DFT results

When the aqueous cleavage of the Hf-O bond of Hf(OH)3-OY(OH)2(H2O) (a cluster model of doped or mixed HfO2) by water (3 further explicit waters, in pure water, hydrolysis) is calculated with B3LYP-D4/C-PCM (remark: this method missed its lab check; the metal has fewer neighbors than in many solids, so may react far more easily than its film; the metal may hold too few waters; ωB97M-V's barriers on metals are below measured ones; forms with a further bridge, which can be much lower, were left out), the Gibbs energy rise at 25 °C (between the two points that set ωB97M-V's barrier) is 43.0 kJ/mol.